formula; space group; case; expt.; functional; remark; magnetic moment [Bohr magnetons per atom]
H2NiO2; No. 156; -; -; rev-vdW-DF2; not the ground state; 0.40
Be12Fe; I4/mmm; on the lattice of Be12Ti; -; PBE; -; 0.02
titanium tantalum oxide TiTaO4; No. 31; +2% biaxial strain in the (100) plane; -; LAK; -; 0.07
ordered MnSe0.75Te0.25; No. 25; -3.6% uniaxial strain along [100], other dimensions held; -; PBE; -; 0.00
CoNi4Cu5; P-6m2; at 20 GPa; -; PBEsol; doubtful; 0.15
L10 MnGa; P4/mmm; at 6 GPa; -; LDA; -; 1.19
ruthenium mercury carbide Ru3HgC; No. 221; -3% uniaxial strain along [110]; -; r2SCAN; doubtful; 0.43
barium nickel vanadium oxide Ba2NiVO6; No. 123; -; -; LDA; -; 0.04
Re2CoGa; Fm-3m; -; -; PBEsol; -; 0.29
MnClI; -; nanosheet; -; PBE; not the ground state; 1.67
antiperovskite Gd3AlC; -; -0.5% biaxial strain in the (001) plane; -; LDA; -; 4.25
ordered Mn3Si0.5Sn0.5C; No. 123; +1.2% biaxial strain in the (001) plane; -; PBEsol; -; 0.57
lanthanum manganese copper germanide LaMnCuGe2; No. 119; -; -; LDA; -; 0.72
KEuHfWO6; No. 216; at 6 GPa; -; PBEsol; -; 0.69
PtNi2; P-3m1; -; -; PBEsol; -; 0.52
lead ruthenium tin oxide Pb2RuSnO6; No. 87; -; -; r2SCAN; -; 0.20
Fe3Ni4Hg; Pmmm; -0.8% biaxial strain in the (001) plane; -; vdW-DF-cx; -; 1.30
copper cadmium tin oxide Cu2Cd3Sn3O8; No. 99; -; -; optB88-vdW; -; 0.00
Sr2RuSnO6; Fm-3m; -; -; r2SCAN; -; 0.20
chromium iron bromide CrFeBr4; -; nanosheet; -; PBEsol; not the ground state; 1.22
TiPt3SSe7; No. 156; +2.4% biaxial strain in the (11-20) plane, other dimensions held; -; PBE+D3(BJ); -; 0.01
intermetallic Ti2MnFe; No. 123; +2.25% biaxial strain in the (001) plane; -; LDA; -; 0.14
rhombohedral neodymium oxyfluoride; -; -4.5% biaxial strain in the (0001) plane; -; LDA; -; 1.00
strontium cobalt manganese oxide Sr2CoMnO5; No. 123; -1.2% uniaxial strain along [001]; -; PBE; -; 0.63
rhombohedral bismuth ferrite; No. 161; -; BiFeO3 (perovskite): saturation moment per atom = 0.01 μB (in a saturating field, 5 K, weak ferromagnetism of canted antiferromagnet, epitaxial film, SQUID magnetometry); r2SCAN; not the ground state; 1.00
Cr2SeO5; No. 12; -; -; r2SCAN; -; 0.00
PrTiO3; R-3c; -2% biaxial strain in the (0001) plane; unstrained PrTiO3 (phase not stated): saturation moment per atom = 0.1 μB (4.2 K, net moment of non-collinear magnetic structure, magnetization); PBE; -; 0.49
Sm2O3; P-3m1; on the lattice of Nd2O3; -; LDA; -; 2.00
VSSe; -; nanosheet, -0.5% biaxial strain in its plane; -; PBE; -; 0.15
YbMn2SbBi; No. 156; +1.6% uniaxial strain along [0001]; -; PBEsol; 4f moments left out; 0.00
LiMn2N2F2; No. 8; +0.5% biaxial strain in the (001) plane; -; PBE; not the ground state; 1.00
Ti3Co3Ge2Si; No. 189; -4.5% biaxial strain in the (0001) plane; -; PBEsol; -; 0.00